Simulation summary

[HSE06 + one-dimensional multiphonon theory] rutile SnO₂ (P4₂/mnm, #136), Y_Sn, total magnetization (μB): 2 for q = +1, 1 for q = 0 (remark: the carrier changes its orbital on the way; from an extrapolated curve; such values missed their lab check badly, and real capture can be far faster): direct multiphonon hole capture cross-section at 300 K, charge state 0 = 4.6e-17 cm², direct multiphonon hole capture cross-section at 150 K, charge state 0 = 2.5e-18 cm², direct multiphonon hole capture cross-section at 450 K, charge state 0 = 1.7e-16 cm², direct multiphonon rate coefficient for hole capture at T = 300 K into the defect with initial charge q = 0 = 4.6e-10 cm³/s, Ea of the hole-capture cross-section σp(T) around 300 K (initial charge state q = 0) = 0.09 eV
[G0W0@ωB97X-D3(BJ)//ωB97X-D3(BJ)] gaseous RuHCl3, name: trichlorohydridoruthenium (remark: not checked against measurements; a ground state's spin is unsure): binding energy of the occupied level numbered 7 from the HOMO, degenerate sets counted once = 25.3 eV
[RPBE//rev-vdW-DF2] reaction Ni(dmap)2* → Ni(CH3N(CH3)CH2C(CH3)O)(dmap)* + H* on Al/Ni-terminated NiAl(110) precovered with 1.8 dmap per nm², 1.64 nm² cell, dmap: 1-dimethylamino-2-propoxide (remark: the barrier may be too high, as the path starts above the reactants' lowest state; the layer rearranges into a higher form than its reference, and a lower one may exist; the search may have missed a lower arrangement of the layer): ETS − E(gas-phase reactant) = 2.82 eV
[harmonic transition-state theory on RPBE//rev-vdW-DF2] elementary step Ir(CH₂CHCH₂)₃* → Ir(CH₂CHCH₂)₂* + CH₂CHCH₂* over Ir(111) in the presence of 5.6 preadsorbed NH species per nm², in-plane cell area 1.61 nm² (remark: the layer has a lower arrangement that the search missed; the search may have missed a lower arrangement of the layer; no saddle, and the path may rise further; may be too fast, as any rise to the separated fragments isn't counted; the reactant is unbound in this method, so this means little): log10(kf/s⁻¹) at 200 °C = -1.2, log10(kf/s⁻¹) at 300 °C = 1.1, log10(kf/s⁻¹) at 400 °C = 2.7
[LAK on r2SCAN geometries] amorphous In-Ga oxide (In:Ga = 1:2), O atom (neighbours Ga at 1.80 Å (which has 4 O), In at 2.09 Å (5 O), In at 2.17 Å (6 O); 2.52 Å from the defect) at an O vacancy holding one H (charge -1; as H on metal; the missing O was bonded to 1 In and 3 Ga; nearest metals Ga at 1.4 Å, Ga at 2.0 Å, Ga at 2.3 Å, In at 3.1 Å and Ga at 3.3 Å) (remark: such values missed their lab check; a learned potential made the glass; metals trap two of the electrons, and in HSE06 such forms are almost never as stable as charge +1): ¹⁷O quadrupole coupling constant (C_Q) = 4.28 MHz, asymmetry parameter η of the electric field gradient tensor = 0.68
[LAK on r2SCAN geometries] amorphous In-Ga oxide (In:Ga = 1:5), Ga atom (neighbours O at 1.81, 1.83, 1.84 and 1.86 Å; nearest metal Ga at 3.01 Å; 2.16 Å from the defect) at interstitial H (charge +1; as a hydroxyl; nearest metals Ga at 2.2 Å, Ga at 2.5 Å, In at 2.6 Å, Ga at 2.8 Å and Ga at 3.0 Å) (remark: such values missed their lab check; a learned potential made the glass): ⁷¹Ga quadrupole coupling C_Q (eQV_zz/h) = -13.1 MHz, asymmetry parameter η of the electric field gradient tensor = 0.74
[harmonic transition-state theory on rev-vdW-DF2] the reaction HI* → H* + I* on Mo(110) precovered with 4.5 N(CH3)2 per nm², 1.12 nm² cell (remark: this method missed its lab check on clean surfaces' barriers; the layer rearranges into a higher form than its reference, and a lower one may exist; the saddle is mainly another motion than the bond's breaking): log10(kf/s⁻¹) at 200 °C = 10.0, log10(kf/s⁻¹) at 300 °C = 10.5, log10(kf/s⁻¹) at 400 °C = 10.9, log10 of the reverse rate constant in s⁻¹ at 300 °C, per site at unit coverages = -9.2
[GGA-PBEsol] α-cristobalite SiO2(101) with 4.9 single silanols per nm², band of the antisymmetric Ga-O stretch of OH bonded to Ga (one mode per cell) at the reacting site before the step Ga-O-H* + HfCl4 → Ga-O-HfCl3* + HCl (earlier: GaMe3 binds at O-H and loses Me as CH4, then H2O replaces the grafted group's Me with OH, releasing CH4 (twice)), 1.6 nm² cell (remark: not checked against measurements; another conformer than in r2SCAN+rVV10; less sure, as it couples to atoms that were held): out-of-plane IR intensity per cell = 1.6 km/mol
[HSE] beta-Si₃N₄, Rhᵢ, charge +2, spin 1/2, about Ci symmetry, nucleus: N with 3 Si at 1.78 to 1.80 Å and 1 Rh at 2.29 Å, 2.29 Å from the atom with the most spin, mean of 2 alike, the higher in isotropic coupling's size of 2 such: ¹⁴N principal hyperfine coupling constant (smallest in magnitude) = 2.77 MHz, intermediate-magnitude principal value of the ¹⁴N hyperfine tensor = 2.87 MHz, A(¹⁴N) principal value (largest in magnitude) = 4.39 MHz, core spin-polarisation contribution to the ¹⁴N Fermi contact term = -0.12 MHz
[HSE06-D3(BJ)//r2SCAN+rVV10] H-terminated Si₀.₅Ge₀.₅(100)-(2×1) with one H per dimer atom, etch step (*Si)Ge(OH)3 + H2O(g) → *SiH + Ge(OH)4(g) (H2O breaking the last Ge-Si back bond; once the site has reacted with 2 H2O), Ge site with initial Ge-O bond lengths of 1.78, 1.79 and 1.80 Å and Ge-Si of 2.39 Å, cleavage of the 2.39 Å bond, 1.22 nm² surface cell (remark: not checked against measurements; one random arrangement of the alloy): adsorption energy E_ads before reaction (negative = exothermic) = -0.44 eV
[r2SCAN + transition-state theory with a kT/h prefactor] missing O atom near the interface of Al-doped HfO₂/SiO₂ on an Si(001) substrate, 2.3 Å into the amorphous SiO2 from interface 2, the first interface of SiO2 with HfO2, total charge 0, reaction: Si-Si + H2 → Si-H + H-Si (remark: one path at one site in one model; not checked against measurements): log10 of the ZPE-corrected forward rate constant in s⁻¹ at 125 °C = -10.3, log10 of the ZPE-corrected forward rate constant in s⁻¹ at 400 °C = -0.6, base-10 logarithm of the reverse rate constant (s⁻¹) including zero-point energy at 125 °C = -20.3, base-10 logarithm of the reverse rate constant (s⁻¹) including zero-point energy at 400 °C = -6.5
[HSE] monoclinic HfO2 (P21/c), Al on Hf's site next to interstitial Cu, charge -1, spin 1/2, about C1 symmetry, nucleus: O with 4 Hf at 2.08 to 2.29 Å, 2.47 Å from the atom with the most spin (remark: this charge is never the stable one): ¹⁷O A-tensor eigenvalue of smallest magnitude = -30.1 MHz, intermediate-magnitude principal value of the ¹⁷O hyperfine tensor = -30.2 MHz, principal component of A(¹⁷O) with the largest absolute value = -56.1 MHz, core-polarization contribution to the ¹⁷O isotropic hyperfine coupling constant = 6.38 MHz
[DD-PBE0 on HSE06 geometries] c-Si, Au_Si–S_Si, charge +1, spin 1, about C3v symmetry, nucleus: Si with 4 Si at 2.34 to 2.36 Å, 3.85 Å from the atom with the most spin, mean of 6 alike (remark: the ground state is unsure; the isotropic part lacks core polarization): ²⁹Si isotropic hyperfine coupling constant = -7.69 MHz, ²⁹Si dipolar hyperfine coupling T (A∥ = a_iso + 2T) = -2.14 MHz
[harmonic transition-state theory on RPBE//rev-vdW-DF2] H transfer to the surface (SiH₂Cl₂* → SiHCl₂* + H*) on the Si-terminated CoSi₂(111) slab with a preadsorbed Co layer of 5.4 atoms nm⁻², in-plane cell area 1.12 nm²: log10 of the reverse rate constant in s⁻¹ at 300 °C, per site at unit coverages = 12.7, log10 of the probability of reaction per surface impingement from the gas at 300 °C = 0.0
[LAK on r2SCAN geometries] amorphous Ga-Zn-O with Ga:Zn = 5:1, O atom (bonded to 3 Ga; 3.08 Å from the defect) at interstitial H (charge +1; as a hydroxyl; nearest metals Ga at 2.4 Å, Ga at 2.4 Å, Ga at 2.6 Å, Zn at 2.7 Å and Zn at 3.1 Å) (remark: such values missed their lab check; a learned potential made the glass): ¹⁷O quadrupole coupling constant (C_Q) = 3.94 MHz
[GGA-PBEsol] 4H-SiC, W_C, polytype 4H, h site, charge q = +2, relaxed off-site into a configuration resembling W_i–V_C (remark: from a small supercell, whose images affect the defect strongly): d(W–C) for the 2 closest C neighboring W or its starting site = 2.22 Å, W–C stretching force constant for the 2 nearest C atoms among the neighbors of W and of its initial site = 10.2 eV/Å², shortest W–Si distance among the neighbors of W and of its initial site = 2.23 Å, k_stretch(W–Si) for the Si closest to W among those adjacent to it or to its initial site = 20.2 eV/Å², d(W–Si) for the 2nd–3rd closest Si neighboring W or its starting site = 2.33 Å, W–Si stretching force constant for the 2nd to 3rd nearest Si atoms among the neighbors of W and of its initial site = 13.3 eV/Å²
[r2SCAN ΔSCF on r2SCAN+rVV10 geometries] bare (110) face of GaAs, O atom (bonded to 3 Ga of the surface) of reacted N2O (split into N2 (with no bond to the surface) and O (on Ga)), adsorbed at a surface density of 0.74 × 10¹⁴ per cm² (remark: not checked against measurements; other products may be lower): EB(O 1s) − EB(O 1s, O bonded to N in N₂O gas) = -6.72 eV, O 1s CLS in the initial-state approximation, relative to O bonded to N in isolated N₂O molecules = -2.28 eV, final-state contribution to the O 1s core-level shift relative to O bonded to N in gas-phase N₂O = -4.44 eV
[binary-encounter-Bethe (BEB) theory on G0W0 levels//ωB97X-D3(BJ)] gaseous Te(NH2)2, name: diamidotellurium (remark: not checked against measurements): electron energy at the ionization cross section maximum = 64 eV
[r2SCAN with half a core hole] a-In–Ga–Zn–O with cation ratio In:Ga:Zn = 1:3:2, O atom (neighbours In at 2.05 Å (which has 5 O), In at 2.08 Å (5 O), Zn at 2.22 Å (5 O)), pristine structure from quench run 7, 1 eV line broadening, absolute energy scale set by the measured peak of ZnO (remark: such values missed their lab check; a learned potential made the glass): O K-edge onset energy (σ = 0.25 Mb) = 530.30 eV, centre of gravity of the oxygen K-edge X-ray absorption spectrum over 528–548 eV = 538.01 eV, O K-edge XAS peak position (1st of 2 peaks) = 531.9 eV, photon energy of O K-edge absorption peak 2 of 2 = 537.2 eV
[RPBE] interfacial Co at coincident Mo(110)/3C-SiC(111) (Si-terminated), solute coverage 1 atom per 0.84 nm², 6:5 coincidence cell, 19.5° rotation, SiC strained 2.3% and 0.2% (remark: the same calculation in r2SCAN missed its lab check; an idealized interface, with no sites tried inside the SiC; includes a transfer of charge that parted faces wouldn't have): Rice-Wang change in work of separation per solute atom, solute on the SiC fracture surface (negative if embrittling) = -0.03 eV
[GGA-PBEsol] bare TiN(100), band of the antisymmetric Si-C stretch of CH3 bonded to Si (mixed with the rock of CH3 bonded to Si; N-Si stretch of Si bonded to three C and N; the higher in wavenumber of 2 such; one mode per cell) at the reacting site after the step SiMe3Cl → SiMe3* + Cl*, 1.2 nm² cell (remark: the product may have lower forms): d_avg of the bonds involved in the stretching mode = 1.889 Å
[RPBE//rev-vdW-DF2] atomic C on CO-precovered Rh(211) (9.4 CO/nm²), in-plane cell area 1.07 nm² (remark: the same calculation in rev-vdW-DF2 missed its lab check on clean surfaces): energy of formation from CH₄(g) and H₂(g) = 1.58 eV, change in adsorption energy relative to the clean surface (positive = weaker binding) = 0.24 eV
[r2SCAN on HSE06 geometries] wurtzite GaN, Ca_Ga–In_Ga, charge 0, spin 1/2, about C1 symmetry, nucleus: Ga with 4 N at 1.92 to 1.95 Å, 1.95 Å from the atom with the most spin: ⁶⁹Ga quadrupolar coupling constant CQ = 17.4 MHz, Voronoi atomic spin population ρ = -0.008 electrons
[DD-r2SCAN] wurtzite AlN (P63mc), Ge on Al's site next to S on N's site, in its lowest form at each charge (remark: the pair may not be bound; not checked against measurements): lowest principal value of the elastic dipole tensor for q = +2, EF = E_VBM (positive = expansive) = 11.2 eV, middle principal elastic dipole moment at charge +2, Fermi level at VBM (sign convention: positive expands the crystal) = 11.5 eV, highest elastic dipole principal value for the defect with charge +2, Fermi level at the top of the valence band (expansion positive) = 28.6 eV
[r2SCAN+rVV10//rev-vdW-DF2] reaction ScCp2Cl* → ScCpCl* + (Cp)* on Al/Sc-terminated Al3Sc(111) precovered with 2.5 (Cp) per nm², in-plane cell area 2.03 nm² (remark: the same calculation in rev-vdW-DF2 missed its lab check on clean surfaces' barriers; an adsorbed state may be short-lived; the path may rise further; a lower path may have been missed; only an estimate, as no saddle converged; DFT didn't follow the whole path): activation energy (Ea) relative to the adsorbed reactant state = 1.41 eV
[LAK on r2SCAN geometries] a-In–Ga–Zn–O with cation ratio In:Ga:Zn = 3:1:1, O atom (bonded to 4 In; 2.64 Å from the defect) at an O vacancy holding one H (charge +1; as H on metal; the missing O was bonded to 4 In; nearest metals In at 2.1 Å, In at 2.3 Å, In at 2.3 Å, In at 2.5 Å and In at 3.1 Å) (remark: such values missed their lab check; a learned potential made the glass): ¹⁷O quadrupole coupling constant (C_Q) = 2.55 MHz
[binary-encounter-Bethe (BEB) theory on G0W0 levels//ωB97X-D3(BJ)] gaseous MoO2Br2, name: dibromodioxomolybdenum (remark: not checked against measurements): Maxwellian EII rate coefficient at kT_e = 2 eV = 2.6e-16 m³/s, Maxwellian EII rate coefficient at kT_e = 3 eV = 2.6e-15 m³/s, Maxwellian EII rate coefficient at kT_e = 5 eV = 1.9e-14 m³/s, Maxwellian EII rate coefficient at kT_e = 10 eV = 1e-13 m³/s
[HSE] niobium substituting for hafnium near the interface of amorphous HfO₂ on amorphous SiO₂, 0.2 Å deep in the a-HfO₂ layer measured from interface 2, bonded to 7 O (remark: one site in one model; shallow levels aren't counted; includes a wider rearrangement of the stack): preferred charge state for a Fermi level at the valence band top of amorphous HfO₂ = 1 e, stable charge state at the CBM of amorphous HfO₂ = -4 e
[r²SCAN] Ru(0001), with a full layer of H in fcc hollows, recoil ejection of RuH from the surface, kick along the outward normal to the group RuH as a whole with ligands that it shared with its neighbours, which has 9 Ru-Ru, 2 Ru-H and 2 H-Ru bonds to the surface and whose Ru lies 1.04 Å below the highest atom, 1.01 nm² cell at 0 K: pre-recoil average Bader net charge of the hydrogen atoms bonded to it = -0.21 e, pre-recoil average Bader net charge of the ruthenium atoms bonded to it = 0.13 e
[DD-r2SCAN] diamond-cubic Ge (Fd3̄m, #227), N_Ge–Sn_Ge, total magnetization (μB): 1 for q = 0, 0 for q = -1 (remark: from an extrapolated curve; such values missed their lab check): reorganization energy in charge state 0, from the optimized geometry of charge state -1 = 0.50 eV
[HSE] wurtzite ZnS with Cd on 50% of the cation sites, stress-free, one quasi-random Zn24Cd24S48 cell, single domain (remark: not checked against measurements): stiffness coefficient C11 = 100 GPa, stiffness coefficient C12 = 52 GPa, stiffness coefficient C13 = 43 GPa, stiffness coefficient C33 = 113 GPa, stiffness coefficient C44 = 21 GPa
[ωB97X-D3(BJ)] the transition state of the gas-phase protolysis Ga(C2H5)(NH2)2 + NH3 → Ga(NH2)3 + C2H6, singlet path: imaginary-mode wavenumber (magnitude) = 1592 cm⁻¹, length of the additional Ga-H bond between the two reactants = 1.86 Å, Mayer bond order (MBO) of the additional Ga–H bond linking the reactants = 0.14, q_Hirshfeld (first reactant fragment) = -0.02 e